{"compound": "the reaction Ru(cymene)(chd)* → Ru(cyclo[C(C(CH3)2)CHCHC(CH3)CHCH])(chd)* + H* on Ru(10-11)", "system": "chd: 1,3-cyclohexadiene, cymene: p-cymene", "method": "harmonic transition-state theory on optB88-vdW//rev-vdW-DF2", "remark": "the same calculation in rev-vdW-DF2 missed its lab check on barriers; an adsorbate's ring lies on the surface, and has nearly left its metal", "log10 of the backward rate constant in s⁻¹ (300 °C, per site at unit coverages)": -19.7}